DFT results

Q: What does r²SCAN give for Hf3OsCu2 (space group P-3m1)?
A: The heat of formation is -0.36 eV atom⁻¹.

Q: What does r²SCAN give for Bi3FeMo2O12 (space group C2/c)?
A: The heat of formation is -1.78 eV atom⁻¹.

Q: What does r2SCAN+U give for Zn2V3O8 (space group P63mc)?
A: The heat of formation is -2.21 eV atom⁻¹.

Task: estimate the optB86b-vdW result for B33 PtZr.
Answer: heat of formation -1.12 eV atom⁻¹
As measured, it has a formation enthalpy of -190 kJ/mol.